Computed values

We ran DFT-r2SCAN on an In atom (bonded to 4 O; to 5 O without the defect; 3.88 Å from the defect) at an O vacancy (charge +2; the missing O was bonded to 1 In and 2 Ga; nearest metals Ga at 1.9 Å, Ga at 2.0 Å, In at 2.6 Å, In at 3.0 Å and Zn at 3.5 Å) in reduced-density amorphous InGaZnO4 (ρ = 5.24 g cm⁻³) (remark: not checked against measurements; a learned potential made the glass; without the cell's charged background, about 0.2 eV higher per unit of positive charge; with the core hole its sign may differ) and found that its In 1s binding energy shift without final-state effects, relative to the In average in the defect-free film is 0.63 eV and its initial-state ΔBE(In 1s) vs. the same atom without the defect is 0.42 eV.